Within PET-OMat-S (machine-learned potential), intermetallic Co2NiPd in P4/nmm, no. 129 is found to have a V/N of 12.0 A^3/atom.
Within DFT-PBEsol, Ce2NOCl in P3m1, no. 156 is found to have a V/N of 18.6 A^3/atom.
Within DFT (LDA), intermetallic MnCo3Al2 in P-3m1, no. 164 (+3% [0001] uniaxial strain) is found to have a calculated energy band gap of 0.00 eV.
intermetallic TiMoCo3Pt3 in P-4m2, no. 115 was studied in DFT-r2SCAN (remark: doubtful), where its formation energy per atom equals -0.32 eV/atom.